We ran LDA on InGeTe<sub>2</sub> (R-3m, rhombohedral) (uniaxially strained by +1% along [1-100]) and found that its lowest optical phonon frequency at Γ (imaginary shown as negative) is 54.43 1/cm.
When the Zn-Al compound ZnAl<sub>3</sub> (I4/mmm, tetragonal) is calculated with PBEsol, the resistivity ρ at 300 K is 3.6 μΩ·cm.
When scandium oxide (Sc<sub>6</sub>O) (P-31m, trigonal) is calculated with r2SCAN, the atomic volume is 21.0 Å³ per atom.
When lutetium nickel zinc silicide (Lu<sub>2</sub>NiZnSi<sub>2</sub>) (Pmm2, orthorhombic) is calculated with PBEsol (remark: doubtful: it relaxed to a cell whose proportions differ from the given one's by over 8%), the calculated energy band gap is 0.00 eV.
When the Ni-Sn compound NiSn (P6<sub>3</sub>/mmc, hexagonal) is calculated with BEEF-vdW, the DOS within ~0.4 eV of E<sub>F</sub> is 0.548 states/eV per atom.
When potassium lanthanum titanium oxide (KLaTi<sub>2</sub>O<sub>6</sub>) (C2/m, monoclinic) is calculated with r2SCAN+D3(BJ)-ATM (remark: doubtful), the conduction-band effective mass is 1.63 m_e.
We ran MACE-MPA-0 (machine-learned potential) on the Cd-Pd-Cu compound CdPd<sub>2</sub>Cu (Fm-3m, cubic) and found that its formation energy from the elements is -0.25 eV/atom.
When yttrium gallium aluminum nitride (Y<sub>2</sub>GaAlN<sub>4</sub>) (I-4, tetragonal) (lattice parameters set to In<sub>2</sub>GaAlN<sub>4</sub> values) is calculated with SCAN, the calculated energy band gap is 2.93 eV.
We ran optB88-vdW on ScO<sub>2</sub> (scandium dioxide) (P-1, triclinic) and found that its DOS within ~0.2 eV of E<sub>F</sub> is 0.329 states/eV per atom.
We ran r2SCAN on gold arsenide (AuAs) (Imma, orthorhombic) and found that its calculated energy band gap is 0.00 eV.
We ran r2SCAN on HfCs<sub>2</sub>Cl<sub>4</sub>Br<sub>2</sub> (C2/m, monoclinic) (+3% equibiaxial strain in (100), other strain components zero) (remark: without LO-TO splitting) and found that its maximum zone-center phonon frequency (no LO-TO splitting) is 302 1/cm.
When LaRhPdAu (Pmmm) is calculated with PET-OMAD-S (machine-learned potential), the lowest optical phonon frequency at Γ (imaginary shown as negative) is 83.93 1/cm.